{"compound": "monoclinic ZrO2", "system": "Al_Zr–Al_Zr pair, charge -1, spin 1/2, about C1 symmetry, nucleus: Zr with 7 O at 2.09 to 2.25 Å, 3.42 Å from the atom with the most spin", "method": "HSE06", "remark": "this charge is never the stable one; the isotropic part is numerically unsure by about 3 MHz; the isotropic part lacks core polarization", "A(⁹¹Zr) principal value (smallest in magnitude) [MHz]": 2.34, "⁹¹Zr principal hyperfine coupling constant of intermediate magnitude [MHz]": 2.58, "⁹¹Zr principal hyperfine coupling constant of largest magnitude [MHz]": 2.77}
{"compound": "C-type Y2O3", "system": "Zr_Y–Zr_Y pair, charge -1, spin 1/2, on the Y site with 6 O at a mean 2.28 Å and the Y site with 6 O at a mean 2.28 Å, about C1 symmetry, nucleus: Zr with 6 O at 2.16 to 2.26 Å, part of the defect and with the most spin", "method": "HSE06", "remark": "hardly checked against measurements for such a metal; much of the isotropic part may be the PAW potential's error; the isotropic part is numerically unsure by about 3 MHz; the orbital term is left out, and may be large; the isotropic part lacks core polarization", "A(⁹¹Zr) principal value (smallest in magnitude) [MHz]": -57.8, "⁹¹Zr principal hyperfine coupling constant of intermediate magnitude [MHz]": -59.2, "⁹¹Zr principal hyperfine coupling constant of largest magnitude [MHz]": -90.3}
{"compound": "ordered Hf0.5Zr0.5O2", "space_group": "Pc", "system": "La_Hf–Mg_Hf pair, polar orthorhombic phase, Hf and Zr in alternate (001) planes, charge 0, spin 1/2, about C1 symmetry, nucleus: Zr with 7 O at 2.05 to 2.27 Å, 2.09 Å from the atom with the most spin", "method": "HSE06", "remark": "a lower, rearranged state exists; the isotropic part is numerically unsure by about 3 MHz; the isotropic part lacks core polarization", "A(⁹¹Zr) principal value (smallest in magnitude) [MHz]": 13.8, "⁹¹Zr principal hyperfine coupling constant of intermediate magnitude [MHz]": 14.4, "⁹¹Zr principal hyperfine coupling constant of largest magnitude [MHz]": 15.5}
{"compound": "zircon (ZrSiO4)", "system": "F_O–N_O pair, charge +1, spin 1/2, about Cs symmetry, nucleus: Zr with 6 O at 2.07 to 2.25 Å, 1 N at 2.22 Å and 1 F at 2.61 Å, 2.22 Å from the atom with the most spin", "method": "HSE06", "remark": "the isotropic part is numerically unsure by about 3 MHz; the isotropic part lacks core polarization", "A(⁹¹Zr) principal value (smallest in magnitude) [MHz]": 12.6, "⁹¹Zr principal hyperfine coupling constant of intermediate magnitude [MHz]": 14.1, "⁹¹Zr principal hyperfine coupling constant of largest magnitude [MHz]": 16.5}